* Ba4In6O13 (Iba2): r2SCAN+rVV10 enthalpy of formation -2.26 eV per atom
* Zr3AlO (Cmcm): DFT (r2SCAN) modulus of rigidity 81 GPa, Young's modulus (Y) 205 GPa
* VNi2Ir (I-4m2): DFT (r2SCAN) calculated band gap Eg 0.00 eV
* perovskite YbVO3: DFT (r2SCAN) Wulff shape elongation 1.03, flatness of the equilibrium crystal shape 1.04, surface area fraction of the dominant form on the equilibrium crystal shape 53 %, weighted surface energy of the Wulff shape 1.41 J m⁻², formation energy of a 5 nm nanoparticle -3.030 eV per atom, sphericity of the Wulff shape 0.95
* Sb2AsS2 (C2/m): r2SCAN+rVV10 enthalpy of formation -0.22 eV per atom
* Ga16PN15 (Im-3m), (1 1 1) surface: DFT (r2SCAN) (remark: perhaps lowered by a distortion) specific surface energy 0.70 J m⁻²
* Hg27TeS26 (F-43m): HSEsol enthalpy of formation -0.26 eV per atom
* CsBiZnTe3 (Cmcm): r2SCAN+rVV10 bulk modulus B 22 GPa
* Cd2Ir2O7 pyrochlore: DFT (PBEsol) modulus of rigidity 87 GPa, Young's modulus (Y) 227 GPa
* CdAl3Sb3Te (R3m): G0W0 with spin-orbit coupling calculated band gap Eg 1.92 eV
* Mo4N3 (I4/mmm), (1 1 0) surface: DFT (r2SCAN) (remark: perhaps lowered by a distortion) specific surface energy 1.43 J m⁻²
* Na2O2 (P-62m): hybrid DFT (HSE06) net magnetic moment μ 0.00 μB/atom
* Ga8BiAs7 (F-43m), (1 1 0) surface: the study of adsorption in HSE06 (starting from r2SCAN's structures) (remark: on one of two sides that nearly tie) Ead of O using HSE06 1.16 eV, Ead of S using HSE06 0.02 eV, E_ads(O) − E_ads(S) (HSE06) 1.14 eV
* LaSm3Fe4O12 (Pm): r2SCAN+U (on a learned potential's structures, which DFT didn't relax again where its forces were small, with any size correction from that potential's own relaxations) diffusion barrier of interstitial copper along the most favourable path 0.403 eV
* AgZn2BO4 (I-42m): r2SCAN+rVV10 cell volume per atom 10.3 Å^3/atom
* Ca2ZrO4 (Pbca), (0 0 1) surface: DFT (r2SCAN) specific surface energy 0.99 J m⁻²